DFT results

| Crystal | Space group | System | Functional | Remark | Surface energy [J/m2] |
|---|---|---|---|---|---|
| Co2NiSi6(10-10) slab | P-3m1 | 13.0 Å film | LDA | doubtful: it includes the strain energy of another functional's geometry | 2.33 |